Computed values

Calculations on the wet-etch step in which H₃PO₄ in water breaks the Si-O bond of the SiO₂ cluster model Si(OSiH₃)F₂-OSiH₃ (associative attack at 1 molar etchant, with 3 more water molecules included explicitly) with ωB97M-V/SMD//B3LYP-D4 (remark: this method missed its lab check) yield an electronic energy of INT1 (adduct) relative to the isolated reactants of -45.1 kJ/mol, an E_el(TS2, H transfer) − E_el(separated reactants) of -23.5 kJ/mol, an electronic energy of the second intermediate (adduct) relative to the isolated reactants of -28.8 kJ/mol and an electronic energy of adduct INT3 minus the sum of the electronic energies of the isolated reactants of -22.0 kJ/mol.